At the DFT-PBEsol level, AgCrS2 (R3m) shows an enthalpy of formation of -0.49 eV per atom. According to DFT-PBE, BMn2W4 (Fd-3m) has an enthalpy of formation of -0.01 eV per atom. At the LAK level, CoFeNi2 (C2/m) (remark: doubtful: it includes the strain energy of another functional's geometry) shows an enthalpy of formation of 0.09 eV per atom. At the DFT-PBE level, H3ILi4O3 (P2_1/m) shows an enthalpy of formation of -1.56 eV per atom.